Calculated properties

formula; symmetry; system; functional; work function [eV]
(10-10)-oriented Pt3Cu2 surface; P-3m1; 9.4 Å thick film; r2SCAN+SOC; 5.1